At the DFT (r2SCAN) level, CO6TeTh (P21/c) shows a volume of 15.5 Å³ per atom. According to DFT (r2SCAN), gadolinium zirconate pyrochlore has a calculated band gap of 3.55 eV.